Simulation summary

IrRb2CsO4 in I-4m2, substitutional N impurity at the O site (N_O), substituted fraction x = 1/16; r²SCAN+rVV10; total spin magnetic moment of the cell 7 μ_B; highest spin magnetic moment among all atomic sites 0.780 μ_B
TlKTe2 in I4/mcm, substitutional Sb impurity at the Te site (Sb_Te), substituted fraction x = 1/16; DFT-PBEsol; total spin magnetic moment of the cell 1 μ_B; highest spin magnetic moment among all atomic sites 0.355 μ_B
Co12Sc2P7 in P-6, neutral antisite Co on the Sc sublattice (Co_Sc) (12-fold site), supercell of 42 atoms; DFT-HSE06 (remark: doubtful: the cells may be in different spin or electronic states, so their differences needn't come from the stated change); total spin magnetic moment of the cell 16 μ_B; highest spin magnetic moment among all atomic sites 2.023 μ_B
S in P3_221, Ag on a lattice site (Ag_S), substituted fraction x = 1/54; r²SCAN+rVV10; total spin magnetic moment of the cell 1 μ_B; highest spin magnetic moment among all atomic sites 0.150 μ_B
Si2N2O in Cmc2_1, substitutional W impurity at the Si site (W_Si), substituted fraction x = 1/24; DFT-PBEsol; total spin magnetic moment of the cell 2 μ_B
ZrSSe in Pm, substitutional Ta impurity at the Zr site (Ta_Zr) (next to 4 S and 2 Se), substituted fraction x = 1/8; RS-DDH (remark: doubtful); total spin magnetic moment of the cell 0.500 μ_B; highest spin magnetic moment among all atomic sites 0.155 μ_B
GeSb2Te4 in R3m, Ti substituting for Ge, 1 in 7; DFT-PBEsol (remark: doubtful: the run may have ended in a false, metastable or unconverged electronic or spin state); total spin magnetic moment of the cell 0.000 μ_B; highest spin magnetic moment among all atomic sites 0.000 μ_B
GaSc2Y2N5 in R3m, neutral missing Y atom (v_Y) (site 2 of 2), supercell of 30 atoms; r²SCAN+D3(BJ) (remark: doubtful: the moment doesn't fit the electron count, so bands are partly filled on this k-mesh); total spin magnetic moment of the cell 2.32 μ_B; highest spin magnetic moment among all atomic sites 0.344 μ_B
braggite (Pt3PdS4), substitutional P impurity at the S site (P_S), substituted fraction x = 1/16; DFT-PBEsol (remark: doubtful); total spin magnetic moment of the cell 0.209 μ_B; highest spin magnetic moment among all atomic sites 0.039 μ_B
stannite-type SnHgCu2Se4, substitutional Mn impurity at the Cu site (Mn_Cu), substituted fraction x = 1/8; r²SCAN+rVV10 (remark: doubtful: the moment doesn't fit the electron count, so bands are partly filled on this k-mesh); total spin magnetic moment of the cell 4.463 μ_B; highest spin magnetic moment among all atomic sites 4.349 μ_B
Sr2RbO6I in R-3, substitutional Te impurity at the I site (Te_I), substituted fraction x = 1/4; HLE17; total spin magnetic moment of the cell 1.012 μ_B; highest spin magnetic moment among all atomic sites 0.148 μ_B
CrTlC2O6 in R-3, neutral missing C atom (v_C), supercell of 30 atoms; DFT-PBEsol; total spin magnetic moment of the cell 5 μ_B; highest spin magnetic moment among all atomic sites 1.338 μ_B
ZnSr2NSb in P2_1/m, neutral antisite Sb on the Zn sublattice (Sb_Zn), supercell of 30 atoms; r²SCAN+D3(BJ); total spin magnetic moment of the cell 1 μ_B; highest spin magnetic moment among all atomic sites 0.181 μ_B
ordered CdS0.5Se0.5 in Pmm2, neutral missing Cd atom (v_Cd) (next to 4 Se), supercell of 24 atoms; EV93 (remark: doubtful); total spin magnetic moment of the cell 0.472 μ_B; highest spin magnetic moment among all atomic sites 0.070 μ_B
Ta3Ba4LiO12 in Im-3m, neutral missing Ba atom (v_Ba), supercell of 40 atoms; DFT (LDA); total spin magnetic moment of the cell 2.001 μ_B; highest spin magnetic moment among all atomic sites 0.139 μ_B
RhY4 in I-42d, substitutional Pd impurity at the Rh site (Pd_Rh), substituted fraction x = 1/6; DFT-PBEsol (remark: doubtful); total spin magnetic moment of the cell 0.052 μ_B
V2TiSe6, neutral missing Se atom (Va_Se) (next to 2 Ti and 1 V) in a sheet, supercell of 27 atoms; HISS; total spin magnetic moment of the cell 8.492 μ_B; highest spin magnetic moment among all atomic sites 1.822 μ_B
CrLiRbO4 in P31c, substitutional F impurity at the O site (F_O) (5-fold site), substituted fraction x = 1/24; DFT-r2SCAN; total spin magnetic moment of the cell 1 μ_B; highest spin magnetic moment among all atomic sites 0.831 μ_B
VLiRb2F6 in Fm-3m, substitutional Co impurity at the vanadium site (Co_V), substituted fraction x = 1/4; MS-PBEl; total spin magnetic moment of the cell 8.548 μ_B; highest spin magnetic moment among all atomic sites 2.882 μ_B
ordered Ga0.125Al0.875N in Fmm2, neutral missing Al atom (v_Al) (site 2 of 4), supercell of 48 atoms; PBEsol+SOC (remark: doubtful: the moment doesn't fit the electron count, so bands are partly filled on this k-mesh); total spin magnetic moment of the cell 1.621 μ_B; highest spin magnetic moment among all atomic sites 0.231 μ_B; largest absolute orbital contribution to an atom's magnetic moment 0.001 μ_B
In3GaAl3P7 in Cm, neutral P vacancy (site 3 of 7), 42-atom cell; DFT (LDA) (remark: doubtful); total spin magnetic moment of the cell 0.055 μ_B; highest spin magnetic moment among all atomic sites 0.016 μ_B
Pt4TiSe5Te5 in P3m1, neutral native Ti interstitial (Ti_i), supercell of 45 atoms; HISS; total spin magnetic moment of the cell 3.276 μ_B; highest spin magnetic moment among all atomic sites 1.516 μ_B
ZnGaInO4 in R3m, substitutional Ag impurity at the In site (Ag_In), substituted fraction x = 1/4; DFT-r2SCAN; total spin magnetic moment of the cell 2 μ_B; highest spin magnetic moment among all atomic sites 0.749 μ_B
Zn3Mg3S4Te2 in P3m1, substitutional As impurity at the S site (As_S) (site 2 of 4), substituted fraction x = 1/12; DFT-r2SCAN (remark: doubtful: the moment doesn't fit the electron count, so bands are partly filled on this k-mesh); total spin magnetic moment of the cell 0.502 μ_B; highest spin magnetic moment among all atomic sites 0.069 μ_B
Y2Se3 in C2/m, neutral Se vacancy (site 1 of 2), 30-atom cell; DFT (LDA) (remark: doubtful: the moment doesn't fit the electron count, so bands are partly filled on this k-mesh); total spin magnetic moment of the cell 0.991 μ_B; highest spin magnetic moment among all atomic sites 0.295 μ_B
TlSbO3 in R-3, substitutional F impurity at the O site (F_O), substituted fraction x = 1/18; BLYP; total spin magnetic moment of the cell 1 μ_B; highest spin magnetic moment among all atomic sites 0.278 μ_B
Ru2VSi in P4/mmm, substitutional Cr impurity at the vanadium site (Cr_V), substituted fraction x = 1/8; DFT-PBEsol (remark: doubtful: two programs disagree under PBEsol); total spin magnetic moment of the cell 5.457 μ_B
ZnCsAs in C2/m, substitutional Sn impurity at the As site (Sn_As), substituted fraction x = 1/12; r²SCAN+D3(BJ) (remark: doubtful); total spin magnetic moment of the cell 0.333 μ_B; highest spin magnetic moment among all atomic sites 0.066 μ_B
In4Al2P3As3 in P3m1, neutral In-on-P antisite (site 1 of 3), 48-atom cell; DFT-HSE06 (remark: doubtful); total spin magnetic moment of the cell 0.500 μ_B; highest spin magnetic moment among all atomic sites 0.095 μ_B
LiSrHTa2O7 in Ama2, Ru substituting for Ta (6-fold site), 25% Ru; r²SCAN+D3(BJ)-ATM (remark: doubtful: the moment doesn't fit the electron count, so bands are partly filled on this k-mesh); total spin magnetic moment of the cell 2.875 μ_B; highest spin magnetic moment among all atomic sites 1.627 μ_B
AgH3NBr in P2_1/m, substitutional Pb impurity at the Ag site (Pb_Ag), substituted fraction x = 1/8; DFT (LDA); total spin magnetic moment of the cell 0.999 μ_B; highest spin magnetic moment among all atomic sites 0.417 μ_B
Zr2FePtSb2 in I-42d, neutral Fe interstitial, 24-atom cell; DFT (LDA); total spin magnetic moment of the cell 2 μ_B; highest spin magnetic moment among all atomic sites 1.761 μ_B